gas-phase protolysis ScCp2Cl + HCl → ScCpCl2 + CpH; ωB97M-V//ωB97X-D3(BJ) (remark: this method missed its lab check on transition metals' reaction enthalpies); molar reaction enthalpy Δ_rH at T = 298 K: 1.8 kJ mol⁻¹; Gibbs free energy of the products relative to the reactants at 100 °C and 1 bar: -14.9 kJ mol⁻¹; Gibbs free energy of the products relative to the reactants at 200 °C and 1 bar: -19.1 kJ mol⁻¹; Gibbs free energy of the products relative to the reactants at 300 °C and 1 bar: -23.1 kJ mol⁻¹; Gibbs free energy of the products relative to the reactants at 400 °C and 1 bar: -26.9 kJ mol⁻¹
amorphous InGaZnO4 of low density (5.53 g/cm³), O atom (bonded to 1 In, 1 Ga and 1 Zn; 3.03 Å from the defect) at two interstitial H from a split H2 (charge 0; as one H on metal and a hydroxyl; the metals nearest to either H are Zn at 1.7 Å, Zn at 1.7 Å, Zn at 2.3 Å, Ga at 2.4 Å and Ga at 2.6 Å); HSE06 on r2SCAN geometries (remark: such values missed their lab check; a learned potential made the glass); ¹⁷O NMR quadrupolar coupling parameter C_Q: 3.99 MHz